Simulation summary

| Formula | System | Method | Shortest C–Co bond length between adsorbate and surface [Å] | max. C-H bond length (adsorbate) [Å] |
|---|---|---|---|---|
| CH3 adsorbed on Al/Co-terminated CoAl(110) precovered with 6.6 CH3 per nm² | 0.91 nm² cell | rev-vdW-DF2 | 2.06 | 1.11 |